DFT results

LAK predicts that NiTi2Si6 (#139) (remark: doubtful: it includes the strain energy of another functional's geometry) has a formation enthalpy of -0.24 eV/atom.
DFT-PBEsol predicts that Ca3CS (#221) has a formation enthalpy of -0.52 eV/atom.
DFT (r2SCAN) gives Zn4SnSiO8 (I-4) a formation enthalpy of -1.88 eV/atom.
PET-OMAD-S (machine-learned potential) predicts that GaInN2 (#115) has a formation enthalpy of -0.26 eV/atom.
DFT (r2SCAN) predicts that Zr2CSi (#59) has a formation enthalpy of -0.76 eV/atom.
DFT-PBE predicts that BiMgCeSb (#129) has a formation enthalpy of -0.59 eV/atom.
revPBE predicts that Zr3HfS8 (#115) has a formation enthalpy of -1.25 eV/atom.
DFT-PBEsol gives PbV6Ge (#187) a formation enthalpy of 0.04 eV/atom.